When Zn2SSe (P3m1, trigonal) is calculated with DFT (r2SCAN), the cell parameter a is 3.901 Å and the unit-cell parameter c is 6.409 Å.
When HfZrO4 (P2_1/m, monoclinic) is calculated with DFT-PBEsol, the cell parameter a is 6.277 Å, the unit-cell parameter b is 3.576 Å and the unit-cell parameter c is 6.278 Å.
When a gallium atom occupying an aluminum lattice site (next to 8 Al, 1 Nb, 1 Ta and 2 Ti) in TiTaNbAl9 (Fmm2, orthorhombic) (1 in 27) is calculated with DFT-PBE, the cell parameter a is 5.442 Å, the unit-cell parameter b is 8.626 Å, the unit-cell parameter c is 16.32 Å, the average distance from the impurity site to the 12 nearest atoms is 2.836 Å and the ΔV_atom/V_atom is 0.029 %.
When a gallium atom occupying an aluminum lattice site in RuAl2 (P4/mmm, tetragonal) (1 in 16) is calculated with DFT-PBEsol, the cell parameter a is 4.181 Å, the unit-cell parameter c is 2.839 Å, the average distance from the impurity site to the 10 nearest atoms is 2.762 Å and the ΔV_atom/V_atom is -0.012 %.
When a carbon atom occupying a nitrogen lattice site in MoN (P3m1, trigonal) (1 in 18) is calculated with DFT-PBE, the cell parameter a is 2.876 Å, the unit-cell parameter c is 2.846 Å, the average distance from the impurity site to the 6 nearest atoms is 2.182 Å and the ΔV_atom/V_atom is 0.057 %.
When a silver atom occupying a zinc lattice site in MgZnO2 (P3m1, trigonal) (1 in 9) is calculated with DFT-PBE, the cell parameter a is 3.308 Å, the unit-cell parameter c is 5.260 Å, the average distance from the impurity site to the 4 nearest atoms is 2.239 Å and the ΔV_atom/V_atom is 1.698 %.
We ran DFT-PBEsol on an aluminum atom occupying a cadmium lattice site in CdSnAs2 (R-3m, rhombohedral) (1 in 7) and found that its cell parameter a is 3.977 Å, its unit-cell parameter c is 19.25 Å, its average distance from the impurity site to the 6 nearest atoms is 2.666 Å and its ΔV_atom/V_atom is -1.016 %.
When W2MoGe2Si4 (C2/m) is calculated with DFT (r2SCAN), the cell parameter a is 12.15 Å, the unit-cell parameter b is 4.592 Å, the unit-cell parameter c is 4.582 Å, the calculated density is 9.534 g/cc, the nearest-neighbor distance averaged over all atoms is 2.595 Å and the lattice angle β of the conventional cell is 100.7 °.
When Fe substituting for Mn in MnNi3O4 (P2/m) (1 in 4) is calculated with DFT-PBEsol, the cell parameter a is 2.982 Å, the unit-cell parameter b is 5.840 Å, the unit-cell parameter c is 4.161 Å, the average distance from the impurity site to the 6 nearest atoms is 2.071 Å and the ΔV_atom/V_atom is -0.278 %.
When an indium atom occupying a tin lattice site in SnSiGe2 (P3m1, trigonal) (25% In) is calculated with DFT-PBEsol, the cell parameter a is 4.063 Å, the unit-cell parameter c is 6.890 Å, the average distance from the impurity site to the 4 nearest atoms is 2.565 Å and the ΔV_atom/V_atom is -0.723 %.
When HfTi3O8 (Immm, orthorhombic) is calculated with DFT-PBEsol, the cell parameter a is 6.023 Å, the unit-cell parameter b is 6.551 Å and the unit-cell parameter c is 6.598 Å.
We ran DFT-PBEsol on Si2CGe (P3m1, trigonal) and found that its cell parameter a is 3.421 Å and its unit-cell parameter c is 5.923 Å.
When a tantalum atom occupying an osmium lattice site in OsSb2 (Pnnm, orthorhombic) (1 in 8) is calculated with DFT (r2SCAN), the cell parameter a is 6.014 Å, the unit-cell parameter b is 6.796 Å, the unit-cell parameter c is 3.244 Å, the average distance from the impurity site to the 6 nearest atoms is 2.756 Å and the ΔV_atom/V_atom is 1.956 %.
We ran DFT (LDA) on a tin atom occupying a phosphorus lattice site (next to 1 Al and 3 Ga) in Ga2AlP2As (P3m1, trigonal) (25% Sn) and found that its cell parameter a is 3.898 Å, its unit-cell parameter c is 9.909 Å, its average distance from the impurity site to the 4 nearest atoms is 2.625 Å and its ΔV_atom/V_atom is 5.617 %.
We ran DFT-PBEsol on Ga5As4Sb (R3m) and found that its cell parameter a is 4.070 Å, its unit-cell parameter c is 49.87 Å, its calculated density is 5.362 g/cc, its nearest-neighbor distance averaged over all atoms is 2.466 Å and its smallest interatomic separation is 2.441 Å.
We ran DFT-PBEsol on a barium atom occupying a potassium lattice site in CsKH2F4 (I422, tetragonal) (1 in 4) and found that its cell parameter a is 5.984 Å, its unit-cell parameter c is 7.706 Å, its average distance from the impurity site to the 8 nearest atoms is 2.697 Å and its ΔV_atom/V_atom is 7.131 %.